Calculated properties

the Al_Ti substitutional defect at the (101) twin boundary in C54-type TiSi$_{2}$ (lowest-energy site, 0.80 nm² per solute atom, axes labelled so a < b < c) was studied in r²SCAN, where its shortest Al-Si distance from the solute equals 2.53 Å, its shortest Al-Ti distance from the solute equals 3.10 Å, its Bader charge of the Al solute equals 1.87 e and its Voronoi volume of the Al solute equals 14.7 Å³.